Computed values

Task: estimate the r2SCAN result for Mg4Co2Pd5Sb4 (magnesium cobalt palladium antimonide) (space group No. 111).
Answer: B0 101 GPa

Q: What does r2SCAN give for Sb2SiTi5 (space group No. 140)?
A: The B0 is 131 GPa.

Task: estimate the r2SCAN result for Sr2Bi3RuO12 (strontium bismuth ruthenium oxide) (space group No. 2).
Answer: B0 114 GPa

Task: estimate the r2SCAN result for NaMn6N9 (sodium manganese nitride) (space group No. 189).
Answer: B0 68 GPa